According to PBEsol+DMFT, Fe2 Ga2 Ir1 Ru1 Ti2 (P-4m2) has a largest long-lived d-shell local moment in the paramagnetic state of 0.503 Bohr magnetons, a maximum short-time (τ = 0) d-shell moment of 1.773 Bohr magnetons and a ratio of the quasiparticle effective mass to the band mass of 1.462.
At the PBEsol+DMFT level, Cr4 Ge1 Si1 W2 (P4/mmm) shows a largest long-lived d-shell local moment in the paramagnetic state of 0.586 Bohr magnetons, a maximum short-time (τ = 0) d-shell moment of 2.015 Bohr magnetons and a ratio of the quasiparticle effective mass to the band mass of 1.549.
At the PBEsol+DMFT level, Mo1 Se4 V1 (P-3m1) shows a largest long-lived d-shell local moment in the paramagnetic state of 0.656 Bohr magnetons and a maximum short-time (τ = 0) d-shell moment of 1.900 Bohr magnetons.
According to PBEsol+DMFT, the point defect Br_S in Ni1 Rh2 S4 (I41/amd) (1 in 16) has a largest long-lived d-shell local moment in the paramagnetic state of 0.307 Bohr magnetons and a maximum short-time (τ = 0) d-shell moment of 1.206 Bohr magnetons.
According to PBEsol+DMFT, Lu3Ru2Al (P4/mmm) has a largest long-lived d-shell local moment in the paramagnetic state of 0.052 Bohr magnetons, a maximum short-time (τ = 0) d-shell moment of 1.442 Bohr magnetons and a ratio of the quasiparticle effective mass to the band mass of 1.064.
At the PBEsol+DMFT level, Ru3NiCu3 (Fmm2) shows a largest long-lived d-shell local moment in the paramagnetic state of 0.300 Bohr magnetons, a maximum short-time (τ = 0) d-shell moment of 1.583 Bohr magnetons and a ratio of the quasiparticle effective mass to the band mass of 1.308.
According to PBEsol+DMFT, Ge1 Ni1 O3 (R-3) has a largest long-lived d-shell local moment in the paramagnetic state of 1.886 Bohr magnetons and a maximum short-time (τ = 0) d-shell moment of 1.917 Bohr magnetons.
According to PBEsol+DMFT, a neutral Hf-on-Nb antisite in Hf3NbC2Si2 (P3m1) (32-atom cell) has a largest long-lived d-shell local moment in the paramagnetic state of 0.111 Bohr magnetons and a maximum short-time (τ = 0) d-shell moment of 1.696 Bohr magnetons.
At the PBEsol+DMFT level, Ca1 Co1 P2 Rh1 (I-4m2) shows a largest long-lived d-shell local moment in the paramagnetic state of 0.463 Bohr magnetons and a maximum short-time (τ = 0) d-shell moment of 1.429 Bohr magnetons.
At the PBEsol+DMFT level, Mo3 S4 Se4 V1 (Imm2) shows a largest long-lived d-shell local moment in the paramagnetic state of 0.296 Bohr magnetons and a maximum short-time (τ = 0) d-shell moment of 1.813 Bohr magnetons.
At the PBEsol+DMFT level, Zn substituting for Ge in GeCu2O4 (C2/c) (1 in 4) shows a largest long-lived d-shell local moment in the paramagnetic state of 0.609 Bohr magnetons and a maximum short-time (τ = 0) d-shell moment of 0.910 Bohr magnetons.
According to PBEsol+DMFT, B1 Co6 Ti2 (Fm-3m) has a largest long-lived d-shell local moment in the paramagnetic state of 0.256 Bohr magnetons, a maximum short-time (τ = 0) d-shell moment of 1.602 Bohr magnetons and a ratio of the quasiparticle effective mass to the band mass of 1.566.
According to PBEsol+DMFT, Co7 Pt1 (Fm-3m) has a largest long-lived d-shell local moment in the paramagnetic state of 1.089 Bohr magnetons and a maximum short-time (τ = 0) d-shell moment of 1.728 Bohr magnetons.
According to PBEsol+DMFT, the point defect Al_Cr^× in Al7 Cr1 (Fm-3m) (32-atom cell) has a largest long-lived d-shell local moment in the paramagnetic state of 2.961 Bohr magnetons and a maximum short-time (τ = 0) d-shell moment of 3.333 Bohr magnetons.
At the PBEsol+DMFT level, the point defect V_Cr^× (next to 8 Cr) in Cr3 W1 (P4/mmm) (32-atom cell) shows a largest long-lived d-shell local moment in the paramagnetic state of 0.270 Bohr magnetons and a maximum short-time (τ = 0) d-shell moment of 2.095 Bohr magnetons.
At the PBEsol+DMFT level, a (100)-oriented Cr2 Mn1 O8 Te1 surface (Cmmm) (9.5 Å film) (remark: not the ground state) shows a largest long-lived d-shell local moment in the paramagnetic state of 2.932 Bohr magnetons and a maximum short-time (τ = 0) d-shell moment of 3.101 Bohr magnetons.